DFT results

| compound | symmetry | case | functional | remark | result |
|---|---|---|---|---|---|
| TiRh5 intermetallic | Cmmm, No. 65 | (100) slab, 5.7 Å thin film | LDA | - | density of states within about 0.2 eV of the Fermi level 1.502 states/eV per atom |
| L12 TaRh3 | Pm-3m | Y substituting for Ta, 1 in 8 | HISS | - | density of states within about 0.4 eV of the Fermi level 0.347 states/eV per atom |
| HfMn intermetallic | Fd-3m, No. 227 | Zr dopant on a Hf site, site fraction 1/12 | PBEsol | doubtful | density of states within about 0.4 eV of the Fermi level 1.218 states/eV per atom; net spin moment of the cell 0.045 μB; largest spin moment on one atom 0.542 μB |
| PtAg | Pmmn | (010) surface, 9.4 Å film | HSE06 | doubtful: the cells may differ in a second way, such as a distortion that only some of them made, so their differences needn't come from the stated change | density of states within about 0.2 eV of the Fermi level 0.404 states/eV per atom |
| Ni5Ga6 intermetallic | Immm, No. 71 | (001) slab, 5.9 Å thin film | vdW-DF-C09 | doubtful: it includes the strain energy of another functional's geometry | surface energy 1.60 J/m2 |
| titanium palladium antimonide (Ti6PdSb) | Pm-3, No. 200 | - | r²SCAN | - | lattice constant a 5.120 Å; density 6.375 g/cm³; mean distance to the nearest neighbour 2.568 Å; mean distance from Ti to its 14 nearest neighbours 2.976 Å |
| PbSnSSe | R3m, No. 160 | neutral native S interstitial, cell size N_atoms = 32 | PBEsol | - | largest shift of a host atom 1.037 Å |
| scandium indium bismuth nitride (Sc4InBiN2) | P-6m2, No. 187 | - | PBEsol | - | density of states within about 0.2 eV of the Fermi level 0.489 states/eV per atom; shear modulus (Hill average) 65.14 GPa; Young's modulus (Hill average) 162.7 GPa; elastic constant C11 210.1 GPa; elastic constant C12 73.77 GPa; elastic constant C13 51.94 GPa |
| wolframite-type InVO4 | P2/c, No. 13 | P dopant on an O site (2-fold site), x_P = 6.25% | HISS | - | computed gap between filled and empty levels 2.372 eV; net spin moment of the cell 1 μB; largest spin moment on one atom 0.853 μB |
| PdSe6Br2 | P-1, No. 2 | - | HSE06+D3(BJ) | - | computed widest gap near the Fermi level 1.645 eV; computed gap between filled and empty levels 1.645 eV |
| uranium manganese phosphide (UMn4P2) | P4_2/mnm, No. 136 | - | PBEsol | - | density of states within about 0.4 eV of the Fermi level 1.508 states/eV per atom |
| beryllium mercury zinc telluride (Be3HgZn2Te6) | Cm, No. 8 | - | r²SCAN | doubtful | mean electron mass 0.42 m_e |
| (010) InAl4PAs4 surface | Cm, No. 8 | 4.0 Å thin film | HSE06 | - | computed band gap 2.63 eV |
| B4P3As | Amm2, No. 38 | - | r²SCAN | - | lattice constant a 3.250 Å; lattice constant b 6.500 Å; lattice constant c 9.194 Å |
| Co3Pt | I4/mmm | - | MEAM (force field) | - | volume 12.5 Å³/atom |
| Y3ScAl2In2N8 | P2/m | - | MACE-MPA-0 (machine-learned potential) | - | energy of formation -0.98 eV/atom |